| Crystal | Symmetry | System | Theory | Result | observed |
|---|---|---|---|---|---|
| beta-aluminium trifluoride | - | - | HSE06 | calculated band-gap energy 10.3 eV | AlF3 (R-3c): band gap 11.0 eV (approximate value) |
| cubic perovskite BaMoO3 | Pm-3m, cubic | - | r2SCAN+rVV10 | largest atom-resolved magnetic moment 0.80 μB; volume magnetization μ0M 0.00 T; absolute spin polarisation at the Fermi level 0.00 %; lowest energy among non-FM spin configurations, referenced to FM -102 meV per magnetic atom | - |
| BaLaSi2 | Cmcm, orthorhombic | (010) facet | RPBE | DFT-RPBE adsorption energy E_ads of N -0.34 eV | - |
| Ti7V(CO3)16 | P-1, triclinic | (01-1) facet | r2SCAN | specific surface energy 0.8 J/m² | - |